At the r2SCAN level, YCu4Al2 (space group I4/mmm) (-3.6% (001) biaxial strain, out-of-plane dimension fixed) shows a near-Fermi-level density of states (DOS, window half-width ≈ 0.2 eV) of 0.349 states/eV per atom, an energy relative to the unstrained structure of 42.38 meV per atom and a mean biaxial stress (tension positive) of -13.73 GPa. At the r2SCAN level, Hf5Pd (space group Cmmm) (-0.5% uniaxial strain along [100]) shows a cell volume per atom of 20.6 Å^3/atom.